Task: estimate the r²SCAN + SOC result for K3Rb2F5 [C2/m].
Answer: valence spin splitting 0.00 meV, valence spin splitting coefficient α 0.00 eV Å, conduction spin splitting 0.00 meV and conduction spin splitting coefficient α 0.00 eV Å

Task: estimate the r²SCAN + SOC result for C22H32CdN12O10 [P-1].
Answer: valence spin splitting 0.00 meV, valence spin splitting coefficient α 0.00 eV Å, conduction spin splitting 0.00 meV and conduction spin splitting coefficient α 0.00 eV Å

Task: estimate the r²SCAN + SOC result for InYFr2I6 [Fm-3m].
Answer: valence spin splitting 0.00 meV, valence spin splitting coefficient α 0.00 eV Å, conduction spin splitting 0.00 meV and conduction spin splitting coefficient α 0.00 eV Å

Task: estimate the r²SCAN + SOC result for AgSbSeS [R3m].
Answer: valence spin splitting 46 meV, conduction spin splitting 20 meV and conduction spin splitting coefficient α 0.22 eV Å

Q: What does r²SCAN + SOC give for LiK2BS3 [C2]?
A: The valence spin splitting is 0.00 meV and the conduction spin splitting is 0.00 meV.

Q: What does r²SCAN + SOC give for Na3AsSe3 [P213]?
A: The valence spin splitting is 61 meV and the conduction spin splitting is 13 meV.

Task: estimate the r²SCAN + SOC result for Ag2GeSiTe4 [Fmm2].
Answer: valence spin splitting 13 meV, valence spin splitting coefficient α 0.55 eV Å, conduction spin splitting 11 meV and conduction spin splitting coefficient α 0.42 eV Å

Q: What does r²SCAN + SOC give for ZrInKCl6 [P-31c]?
A: The valence spin splitting is 0.00 meV, the valence spin splitting coefficient α is 0.00 eV Å, the conduction spin splitting is 0.00 meV and the conduction spin splitting coefficient α is 0.00 eV Å.

Task: estimate the r²SCAN + SOC result for Fr3Br2Cl [P-3m1].
Answer: valence spin splitting 0.00 meV, valence spin splitting coefficient α 0.00 eV Å, conduction spin splitting 0.00 meV and conduction spin splitting coefficient α 0.00 eV Å

Task: estimate the r²SCAN + SOC result for Na2Tl3Br5 [C2/m].
Answer: valence spin splitting 0.00 meV, valence spin splitting coefficient α 0.00 eV Å, conduction spin splitting 0.00 meV and conduction spin splitting coefficient α 0.00 eV Å

Task: estimate the r²SCAN + SOC result for PaCsP2 [R-3m].
Answer: valence spin splitting 0.00 meV, valence spin splitting coefficient α 0.00 eV Å, conduction spin splitting 0.00 meV and conduction spin splitting coefficient α 0.00 eV Å

Q: What does r²SCAN + SOC give for calcium pyrovanadate (Ca2V2O7) [C2/m]?
A: The valence spin splitting is 0.00 meV, the valence spin splitting coefficient α is 0.00 eV Å, the conduction spin splitting is 0.00 meV and the conduction spin splitting coefficient α is 0.00 eV Å.